Q: What does HSE06 give for the neutral Pd vacancy (V_Pd) (8-fold site) in Pd₃ScCa₂As₄ (P4̄m2) (40-atom cell)?
A: The density of states within about 0.4 eV of the Fermi energy is 0.337 states/eV per atom.

Q: What does r2SCAN give for PbSnZn₂As₂Sb₂ (C2)?
A: The density of states within about 0.4 eV of the Fermi energy is 0.103 states/eV per atom and the excess enthalpy over a mechanical mixture of I212121 ZnSnAsSb and I212121 ZnPbAsSb is 0.679 meV atom⁻¹.

Q: What does MS-B86bl give for an In-on-Al substitution (In_Al) (next to 6 Al, 3 Co, 2 Ni and 3 Rh) in Al₃NiCoRh (P3m1) (16.7% In)?
A: The density of states within about 0.4 eV of the Fermi energy is 0.331 states/eV per atom, the spin polarization near the Fermi level is 19.15 % and the largest single-site spin moment (m_max) is 1.189 μB.

Q: What does r2SCAN+SOC give for As substituting for Si (9-fold site) in Nb5Si3 (Fmmm) (1 in 12)?
A: The density of states within about 0.4 eV of the Fermi energy is 0.425 states/eV per atom.

Task: estimate the HSE06 result for the neutral Pd vacancy (V_Pd) (site 3 of 3) in Ga₃Pd₄Y₂Ge (P4̄m2) (30-atom cell).
Answer: density of states within about 0.4 eV of the Fermi energy 0.416 states/eV per atom

Task: estimate the LDA result for an I-on-Te substitution (I_Te) in CuSc₆Te₂ (P6̄2m) (1 in 6).
Answer: density of states within about 0.4 eV of the Fermi energy 1.136 states/eV per atom

Task: estimate the PBEsol result for a Ga-on-Si substitution (Ga_Si) (site 5 of 5) in ordered Ge₂.₅Si₂.₅C (P1) (1 in 10).
Answer: density of states within about 0.4 eV of the Fermi energy 0.148 states/eV per atom

Q: What does r2SCAN give for Ru substituting for Fe in Fe2PtNi5 (Cmmm) (12.5% Ru)?
A: The density of states within about 0.4 eV of the Fermi energy is 0.597 states/eV per atom, the spin polarization near the Fermi level is -52.91 %, the total spin moment ms of the cell is 40.22 μB and the largest single-site spin moment (m_max) is 3.382 μB.

Task: estimate the rVV10 result for the neutral Se vacancy (V_Se) (site 4 of 6) in Pt₃HfS₂Se₆ (Cm) (24-atom cell) (remark: doubtful: it relaxed to a cell whose proportions differ from the given one's by over 8%).
Answer: density of states within about 0.4 eV of the Fermi energy 0.307 states/eV per atom

Task: estimate the HSE06 result for Si substituting for Ga in Ni3Zn3Ga (R-3m) (1 in 4).
Answer: density of states within about 0.4 eV of the Fermi energy 0.319 states/eV per atom

Q: What does HISS give for MgGaZn₂ (P1̄)?
A: The density of states within about 0.4 eV of the Fermi energy is 0.277 states/eV per atom.

Task: estimate the r2SCAN+SOC result for the neutral Br vacancy (V_Br) in Sn₃La₅Br (P6₃/mcm) (36-atom cell).
Answer: density of states within about 0.4 eV of the Fermi energy 0.817 states/eV per atom

Q: What does r2SCAN give for P substituting for C in rock-salt ThC (Fm-3m) (1 in 16)?
A: The density of states within about 0.4 eV of the Fermi energy is 0.397 states/eV per atom.

Q: What does MS2 give for a Ta-on-Hf substitution (Ta_Hf) in InHf₂C MAX phase (25% Ta)?
A: The density of states within about 0.4 eV of the Fermi energy is 0.316 states/eV per atom.

Q: What does PBEsol give for Mo₁₂VTa₁₉ (I4mm)?
A: The density of states within about 0.4 eV of the Fermi energy is 0.882 states/eV per atom.

Q: What does r2SCAN give for a neutral Sr self-interstitial (Srᵢ) in Al₂Cu₄HfSr (P6̄m2) (32-atom cell)?
A: The density of states within about 0.4 eV of the Fermi energy is 0.400 states/eV per atom.